DFT results

Crystal & Space group & Case & Functional & Remark & Result \\
\hline
otherwise H-passivated Si(001)-2×1 surface with rebonded SB steps & - & reaction Si2H6(g) → Si2H5* + H* (dissociative adsorption) at two neighbouring rebonded atoms at a step's foot (bare Ge and bare Ge), periodic surface cell, 4.73 nm² & rev-vdW-DF2//r2SCAN+rVV10 & not checked against measurements & adsorption energy before reaction (negative if bound) -0.61 eV; reaction energy (from the separated reactants to the product) -1.95 eV \\
ZnInGaO4 (indium gallium zinc oxide) & No. 160 & substitutional Fe on the In site (Fe_In), ordered host lattice, charge-neutral defect with 5 unpaired electron spins, N_defect = 1 x 10^20 cm^-3 & PBEsol (partly with r2SCAN force constants) + T-matrix and Boltzmann transport & the same calculation in r2SCAN missed its lab check; leaves out scattering by the defect's spin or reorientation; the real, disordered material conducts heat much less well & lattice thermal conductivity at 300 K (perpendicular to c) 24.1 W/(m K); lattice thermal conductivity at 300 K (along c) 17.9 W/(m K) \\